DFT results

According to PBE0-D3(BJ)/SMD//B3LYP-D4, H3PO4-assisted hydrolysis of the Si–O bond in Si(OH)3-OTi(OH)3 (titanium silicate cluster model) in aqueous solution (3 additional explicit water molecules, 1 M etchant, associative mechanism) (remark: this method missed its lab check; includes the metal's uptake of water; the metal may hold too few waters; forms with a further bridge, which can be much lower, were left out) has a free energy of the pre-reaction complex with respect to the isolated reactants at 25 °C of -0.4 kJ mol⁻¹, a ΔG for forming the first intermediate, an adduct, from the separate reactants at 25 °C of 51.9 kJ mol⁻¹, a Gibbs free energy of the second transition state (H transfer) relative to the separated reactants at 25 °C of 78.7 kJ mol⁻¹, a Gibbs energy ΔG of the 2nd intermediate (addition complex) relative to the infinitely separated reactants at 25 °C of 76.5 kJ mol⁻¹, a Gibbs energy ΔG at 25 °C of transition state 3 (silicon–oxygen bond cleavage accompanied by hydrogen transfer) referenced to infinitely separated reactants of 77.4 kJ mol⁻¹ and a G_rel of the product complex (25 °C, reference: infinitely separated reactants) of 17.0 kJ mol⁻¹.
According to PBE0-D3(BJ)/SMD//B3LYP-D4, the breaking of the Si-O bond in a cluster model of SiO2, Si(OH)2F-OSi(OH)3, on reaction with OH⁻ in the aqueous phase (4 additional explicit water molecules, 1 M etchant, associative mechanism) (remark: this method missed its lab check) has a free energy of the pre-reaction complex with respect to the isolated reactants at 25 °C of -44.1 kJ mol⁻¹, a G(TS1) − G(separated reactants) for Si–O bond formation with H transfer at 25 °C of -11.9 kJ mol⁻¹, a Gibbs energy of the addition intermediate at 25 °C measured from the isolated reactants of -38.2 kJ mol⁻¹, a relative free energy of TS2 at 25 °C (Si-O cleavage, separated reactants taken as zero) of -2.1 kJ mol⁻¹ and a G_rel of the product complex (25 °C, reference: infinitely separated reactants) of -34.4 kJ mol⁻¹.
At the ωB97M-V/C-PCM//B3LYP-D4 level, the aqueous cleavage of the Ga-O bond of [Ga(OH)3-OSi(OH)3]⁻ (a cluster model of a silicate of Ga) by acid hydrolysis with H3O⁺ (1 M etchant, +3 explicit H2O, hydrolytic cleavage) (remark: this method missed its lab check; includes the metal's uptake of water; the metal may hold too few waters; forms with a further bridge, which can be much lower, were left out) shows a free energy of the pre-reaction complex with respect to the isolated reactants at 25 °C of -38.6 kJ mol⁻¹, an activation free energy ΔG‡ for breaking the Ga-O bond at 25 °C (referenced to infinitely separated reactants) of -8.2 kJ mol⁻¹ and a G_rel of the product complex (25 °C, reference: infinitely separated reactants) of -20.5 kJ mol⁻¹.
At the LC-ωPBE-D3(BJ)/SMD//B3LYP-D4 level, Si–Si scission in Si(SiH3)F2-SiH3 (Si cluster model) by HO2⁻ in water without O–O scission (3 additional explicit water molecules, 1 M etchant, associative mechanism) (remark: this method missed its lab check) shows a free energy of the pre-reaction complex with respect to the isolated reactants at 25 °C of 20.3 kJ mol⁻¹, a Gibbs energy of the addition intermediate at 25 °C measured from the isolated reactants of -42.5 kJ mol⁻¹, a Gibbs energy of the second transition state relative to the separated reactants (Si-O forms, Si-Si breaks and H transfer, 25 °C) of 26.7 kJ/mol and a G_rel of the product complex (25 °C, reference: infinitely separated reactants) of -140.3 kJ mol⁻¹.